[LDA] hexagonal Zr₄C₂PSe (P-6m2), keeping the Ti₄C₂PSe lattice: density of states within about 0.2 eV of the Fermi energy = 0.346 states/eV per atom
[r2SCAN] orthorhombic GaAlSSe₂ (Imm2): ΔE relative to the Pmm2 configuration = 0.397 meV per atom
[r2SCAN] scheelite-type ScVO4 (I41/a), -2.4% uniaxial strain along [110], other dimensions held: E_strained − E_unstrained = 5.611 meV per atom, longitudinal stress in uniaxial tension (+) or compression (−) = -6.598 GPa
[r2SCAN] orthorhombic BaLi₂PH (Cmcm): formation enthalpy = -0.9 eV/atom
[LC-ωPBE] trigonal PtLaSbO₆ (P-31m): calculated E_g = 8.2 eV
[HSE06+D3] monoclinic gold trichloride (P2₁/c): calculated smallest direct gap = 2.711 eV
[PBEsol] tetragonal Sn₅AgSb₄ (I4/mmm): density of states within about 0.2 eV of the Fermi energy = 0.545 states/eV per atom
[HSE06] orthorhombic FeRe₅ (Cmmm), keeping the Mn₅Fe lattice: calculated E_g = 0.0 eV